First-principles data

compound  space group  system  method  mean distance from Pt to its 8 nearest neighbours [Å]
Zr2PdPtCu2In2  Pmmm  superlattice with 2/2 periodicity  r2SCAN meta-GGA  2.828